Simulation summary

orthorhombic Rh5 V2 W1 [Pbam] was studied in DFT (r2SCAN), where its calculated band gap with SOC equals 0.00 eV.